Calculated properties

Task: estimate the r2SCAN ΔSCF result for an O atom (neighbours Ga at 1.84 Å (which has 4 O), Zn at 1.88 Å (3 O), In at 2.15 Å (5 O); 2.98 Å from the defect) at an O vacancy (charge +2; the missing O was bonded to 1 In, 1 Ga and 1 Zn; nearest metals In at 2.2 Å, Zn at 2.2 Å, Ga at 2.8 Å, Zn at 3.1 Å and In at 3.5 Å) in amorphous InGaZnO4 with a low mass density of 5.24 g cm⁻³ (remark: not checked against measurements; a learned potential made the glass; includes a lasting rearrangement of the glass; without the cell's charged background, about 0.2 eV higher per unit of positive charge).
Answer: core-level O 1s binding-energy shift (relative to its element's mean in the defect-free film) 0.46 eV